Computed values

YAgS$_{2}$ in P-42$_{1}$m, #113 was studied in LDA, where its E$_{f}$ equals -1.47 eV atom⁻¹.